First-principles data

crystal; system; theory; remark; Arrhenius activation energy of the reaction from the adsorbed state (250 °C) [eV]; log10 of the rate constant of the reaction from the adsorbed state in s⁻¹ (250 °C); log10 of the reaction probability per collision (250 °C)
amorphous SiO₂ with 4.1 OH/nm²; "reaction [C4H9O3P]H* + HfCl4 → [C4H9O3P]HfCl3* + HCl at a full inhibitor layer of butylphosphonic acid (bound by BuPO3H2 + OH* → PC4H10O3* + H2O; 3.4 per nm²), less one molecule per cell,, supercell area 1.45 nm², p_gas = 10 Pa"; transition-state theory on optB88-vdW//r²SCAN+rVV10; "not checked against measurements; from a constrained structure, not a true saddle; one patch of a glass that a learned potential made; the constraint may raise the top; the products lie above the transition state; the slab has a lower form; with estimated vibrations"; 0.50; 8.3; 0.0